Computed values

Compound; Symmetry; System; Theory; Remark; Result
indium- and antimony-doped TiO2 anatase (1 In and 1 Sb in place of titanium in 8 formula units); -; most stable of the configurations tested, unstressed; DFT-LDA; "the same calculation in r2SCAN+rVV10 missed its lab check; these methods wrongly put other TiO2 phases below rutile"; relative energy (rutile = 0) 42.1 meV per formula unit
a-InGaZnO (In:Ga:Zn = 1:2:1); -; Zn atom (bonded to 5 O at 1.94 to 2.35 Å), sample 3, generated by quenching, no defect introduced; LAK on r2SCAN geometries; "such values missed their lab check; a learned potential made the glass"; C_Q (e²qQ/h) of ⁶⁷Zn -18.3 MHz
Cl-covered Pt(111) (0.9 Cl atoms per nm² on the terrace); -; etch step *PtCl3 + *Cl → PtCl4(g) (the Pt is an adatom, and takes Cl from the terrace), simulation cell with a 1.07 nm² cross-section parallel to the surface; r2SCAN+rVV10; "its electronic state is in doubt; the open-shell product is less sure"; ΔZPE of reaction with the products at infinite separation -0.02 eV
amorphous Al2O3 surface with an OH density of 7.2 nm⁻²; -; "reaction [C4H10N]* + MoO2Cl2 → Cl* + [C4H10N]MoO2Cl at a full inhibitor layer of butylamine (bound by BuNH2 + OH* → C4H10N* + H2O; 3.6 per nm²), supercell area 1.11 nm², p_gas = 10 Pa"; transition-state theory on ωB97M-V//r2SCAN+rVV10; "not checked against measurements; from a constrained structure, not a true saddle; one patch of a glass that a learned potential made; the separated products may be too high; the slab has a lower form; with estimated vibrations"; "log₁₀ of the net reaction rate per surface site (s⁻¹) at 250 °C, side reactions ignored -5.0; log₁₀ of the net reaction rate per surface site (s⁻¹) at 400 °C, side reactions ignored -4.1; log₁₀ of the net reaction rate per surface site (s⁻¹) at 550 °C, side reactions ignored -3.4"
gaseous Si(SiH3)2; -; name: bis(silyl)silicon; ωB97M-V//ωB97X-D3(BJ); -; "Si 3p character of the orbital vacated on vertical ionization 67 %; Si 3s character of the orbital vacated on vertical ionization 17 %; H 1s character of the orbital vacated on vertical ionization 11 %; ionized-orbital character not attributable to occupied free-atom shells (vertical ionization) 4 %; RMS radius of the vertically ionized orbital 1.9 Å"
aqueous [Cr(C2H3N3)(H2O)5]³⁺; -; "octahedral, quartet, ligand bound by 1 ring N, protonated at ring N; ligand, in any protonation state: 1,2,4-triazole"; ωB97M-V/SMD//B3LYP-D4 with no outer waters; -; "Wiberg bond order between chromium and the coordinated ring nitrogen 0.44; smallest WBI between Cr and a coordinated water molecule 0.33; maximum chromium–water bond order (Wiberg) 0.36"
GaP (gallium phosphide); -; Ru substitutional on Ga, total spin moment of 2 μB in the -1 charge state and 3 μB in the -2 charge state; HSE06 hybrid DFT; "the spin is unsure; such energies were too low in their lab check"; "vertical emission energy for radiative capture of an electron by the defect in charge state -1 0.23 eV; vertical optical ionization energy, electron to the conduction band, initial charge state -2 0.58 eV; vertical emission energy for recombination of a valence band hole with the defect in charge state -2 1.67 eV; vertical photoionisation energy for hole release from charge state -1 2.02 eV"
zinc-blende SiGe; F-43m; vacancy of Si next to interstitial F, an ordered alloy, net spin 2 μB at charge -1 and 1 μB at charge -2; DD-r2SCAN; "the same atoms are lower as another defect; the spin is unsure; such values missed their lab check"; "relaxation energy in charge state -1, from the equilibrium geometry of charge state -2 0.15 eV; Huang–Rhys factor for lattice relaxation after the charge-state change -2 → -1, evaluated in charge state -1 11; 1D effective phonon energy ħΩ, charge -1, -1/-2 CCD 14 meV; relaxation energy in charge state -2, from the equilibrium geometry of charge state -1 0.14 eV; Huang–Rhys factor for lattice relaxation after the charge-state change -1 → -2, evaluated in charge state -2 10; 1D effective phonon energy ħΩ, charge -2, -1/-2 CCD 14 meV"
ordered Hf0.5Zr0.5O2; Pc; hafnium–oxygen divacancy, ordered phase of the alloy, minimum-energy defect configuration at each q; HSE06 hybrid DFT; "the supercell may bias an open shell's anisotropy; a doubtful electronic state; not checked against measurements"; "ΔE_form at ε_vol = -1.5% (hydrostatic), q = -3, E_F at VBM 134 meV; ΔE_form at ε_vol = +1.5% (hydrostatic), q = -3, E_F at VBM -144 meV; change in defect formation energy at -2% biaxial strain in the (001) plane for charge state -3, with the Fermi level at the VBM -8 meV; change in defect formation energy at +2% biaxial strain in the (001) plane for charge state -3, with the Fermi level at the VBM -183 meV; strain-induced shift in formation energy for charge state q = -3 with E_F at the valence band maximum, uniaxial stress along [100], ε = -1% -55 meV; strain-induced shift in formation energy for charge state q = -3 with E_F at the valence band maximum, uniaxial stress along [100], ε = +1% 35 meV"
Ni(111)/w-Al0.75Sc0.25N(0001)/Ni(111) capacitor in short circuit; -; film thickness: 8 cation planes, alloy order: zigzag minority-cation chains, electrodes: fcc Ni strained to the film, interfaces: abrupt, single domain, plane order: tail to head of P; r2SCAN+rVV10; not checked against measurements; "out-of-plane polar cation–anion displacement in cation layer 7 0.56 Å; out-of-plane polar cation–anion displacement in cation layer 8 0.60 Å"
hydroxylated α-cristobalite SiO2(101) with 4.9 single silanols per nm²; -; "reaction O-Mo(NtBu)2(NMe2)* + H2S → O-Mo(NtBu)2(SH)* + HNMe2 (co-reactant's ligand exchange; following O-H* + Mo(NtBu)2(NMe2)2 → O-Mo(NtBu)2(NMe2)* + HNMe2; the grafted Mo is bonded to one O of the surface), cell cross-section 1.63 nm² parallel to the surface"; r2SCAN+rVV10; this method missed its lab check on barriers; "activation barrier from an intermediate 0.56 eV; apparent barrier referenced to separated reactants -0.14 eV; reverse reaction barrier measured from an intermediate 0.74 eV; overall energy barrier including desorption (largest rise from any state to a later one) 0.92 eV"
bare TiN(100); -; "reaction Ru(chd)(CO)3 → C9H7O3Ru* + H* (by C-H scission, on the surface's metal atoms; Ru(chd)(CO)3 = tricarbonyl(1,3-cyclohexadiene)ruthenium) at a full inhibitor layer of pyridine (bound by pyridine → C5H4N* + ½ H2; 4.5 per nm²), 1.78 nm² cell"; optB88-vdW//r2SCAN+rVV10; "not checked against measurements; from a constrained structure, not a true saddle; its electronic state is in doubt"; activation energy E_a referenced to the adsorbed state 3.65 eV
gas-phase dissociation SiMeCl3⁻ → SiCl3⁻ + CH3; -; -; ωB97M-V//ωB97X-D3(BJ); not checked against measurements; dissociation energy (T = 0 K) 1.28 eV
Cr on W's site beside an adatom of H in free-standing monolayer 2H-WS2; -; -; HSE06 hybrid DFT; such sites, shapes and spins missed their lab check; "distance from Cr to the nearest S atom, charge state q = +1 2.30 Å; Bader charge of the Cr atom in charge state +1 1.20 e; distance from H to the nearest S atom, charge state q = +1 1.35 Å; H height above the top atomic layer in charge state +1 1.19 Å; Bader charge of the H atom in charge state +1 0.10 e; distance from Cr to the nearest S atom, charge state q = 0 2.30 Å"
amorphous InGaZnO4; -; metal atom (of those within 4 Å) whose 1s level changes most at an O vacancy (charge +2); LAK on r2SCAN geometries; "such values missed their lab check; a learned potential made the glass; some sites include a lasting rearrangement of the glass"; "⁶⁷Zn nuclear quadrupole coupling constant C_Q (mean absolute value, 32 sites with Zn in that position) 36.5 MHz; minimum magnitude of the ⁶⁷Zn quadrupolar coupling constant C_Q over 32 sites where that atom is Zn 11.2 MHz; ⁶⁷Zn C_Q magnitude (max of 32 Zn sites) 59.3 MHz; site-to-site variation in the absolute ⁶⁷Zn quadrupole coupling constant C_Q (1σ, 32 zinc sites) 14.6 MHz; size of the quadrupole coupling C_Q of ⁶⁷Zn (mean over the 12 sites where it's bonded to 3 O) 50.9 MHz; size of the quadrupole coupling C_Q of ⁶⁷Zn (mean over the 20 sites where it's bonded to 4 O) 27.8 MHz"
monolayer MoS2 with an adsorbed Bi_3 cluster; -; lowest-energy isomer identified, without surface reaction; DFT (PBEsol); the same calculation in r2SCAN+rVV10 missed its lab check; "energy gain per atom on clustering of isolated adatoms (positive if clustering is favorable) 1.69 eV; single-atom removal energy, referenced to an isolated adatom on the surface 2.44 eV; average energy per atom needed to remove all atoms of the cluster from the surface to vacuum as free atoms 2.03 eV"
intermediate complex in the ligand exchange Pt(CH2CHCH2)2 + SiH2Cl2 → Pt(CH2CHCH2)Cl + SiH2ClCH2CHCH2 in the gas phase; -; 2S+1 = 1, sole reacting bonds present: Pt–C (reactant side), Pt–Cl (product side); ωB97X-D3(BJ); -; "S_rel (298 K, 1 bar, separated reactants as zero) -159.5 J/(mol K); r(Pt–Si) for the extra bond linking the two reactants 2.30 Å; Pt-Si MBO (additional reactant–reactant bond) 0.84; Hirshfeld group charge Q of the atoms originating from the first reactant 0.43 e"
TiSi2 (titanium disilicide); Fddd; Cl at a vacancy trap on the Si sublattice, 5 Ti and 9 Si around the chlorine atom; r2SCAN meta-GGA; not checked against measurements; "binding energy of interstitial chlorine to the vacancy excluding ZPE (positive for attraction) 4.83 eV; binding energy E_b between the vacancy and the Cl interstitial (zero-point vibrations included, positive if binding is favourable) 4.82 eV"
beta-Si3N4 (10-10) (clean surface); -; "Cl atom (in Cl2Hf; bonded to Hf, and to Si of the surface) of reacted HfCl4 (split into Cl2Hf (on N and Si) and 2 × Cl (on Si)), θ = 0.76 nm⁻²"; r2SCAN on r2SCAN+rVV10 geometries; other products may be lower; "Cl Bader charge (ground state) -0.72 e; q_Bader(Cl) with the core hole (hole charge included) -0.01 e; adsorbate Bader electron gain in the core-hole state (overstates charge transfer) 0.29"
the reaction SiH3* → SiH2* + H* on Mo(110); -; -; RPBE//rev-vdW-DF2; -; reaction barrier measured from the adsorbed reactant 0.10 eV
non-crystalline Ga-Zn oxide of metal composition Ga:Zn = 1:2; -; "Zn atom (with a share of the trapped electrons; neighbours O at 1.95, 1.99 and 2.17 Å; nearest metal Zn at 2.49 Å; 1.84 Å from the defect) at an O vacancy (charge 0; the missing O was bonded to 4 Zn; nearest metals Zn at 1.5 Å, Zn at 1.5 Å, Zn at 1.8 Å, Ga at 2.9 Å and Zn at 3.0 Å)"; r2SCAN meta-GGA; "such values missed their lab check; a learned potential made the glass"; "C_Q (e²qQ/h) of ⁶⁷Zn 21.7 MHz; quadrupolar asymmetry parameter η_Q 0.24"
gas-phase dissociation SnCl3(NHMe) → SnCl3 + NHMe; -; -; ωB97M-V//ωB97X-D3(BJ); not checked against measurements; energy required to break the bond at T = 0 K 2.73 eV
the gas-phase dissociation AlCl3(thf)⁺ → AlCl3⁺ + THF; -; thf: tetrahydrofuran; ωB97M-V//ωB97X-D3(BJ); not checked against measurements; dissociation energy (T = 0 K) 3.06 eV
monoclinic zirconia; P21/c; La substitutional on Zr, charge +2, spin 3/2, about C1 symmetry, nucleus: Zr with 7 O at 2.01 to 2.35 Å, 6.66 Å from the atom with the most spin; PBEsol on HSE06 geometries; "a lower, rearranged state exists; the isotropic part lacks core polarization"; b(⁹¹Zr) (axial hf coupling, A∥ = a + 2b) -0.54 MHz